First-principles data

| Formula | Symmetry | System | Theory | Remark | ⁹¹Zr isotropic hyperfine coupling constant [MHz] |
|---|---|---|---|---|---|
| monoclinic ZrO2 | P21/c | Sn on Zr's site, charge +1, spin 1/2, about C1 symmetry, nucleus: Zr with 7 O at 2.05 to 2.27 Å, 2.27 Å from the atom with the most spin | DFT-HSE06 | the isotropic part is numerically unsure by about 3 MHz; the isotropic part lacks core polarization | 8.94 |